crystal	system	method	remark	quadrupole coupling C_Q of ¹⁷O [MHz]	field-gradient asymmetry η
amorphous InGaZnO4 with a low mass density of 4.75 g cm⁻³	O atom (bonded to 2 Ga and 1 Zn; 3.65 Å from the defect) at an O vacancy holding two H (charge +2; as one H on metal and a hydroxyl; the missing O was bonded to 1 Ga and 2 Zn; nearest metals Ga at 1.8 Å, Zn at 2.5 Å, Zn at 2.8 Å, In at 3.1 Å and Ga at 3.7 Å)	r2SCAN	such values missed their lab check; a learned potential made the glass	5.23	0.52